First-principles data

HSE06 at r²SCAN's lattice run on zinc blende SiGe (F-43m), complex of interstitial fluorine and tin at the germanium position, an ordered alloy, charge +1, C1 but nearly Cs symmetry, local vibrational mode: the 2nd highest of 5 found about its light atoms, mostly of atoms other than the defect's F (remark: the defect has a further local mode, which wasn't calculated) finished: vibrational wavenumber in the harmonic approximation using a cell with 64 sites and a single k point = 435 cm^-1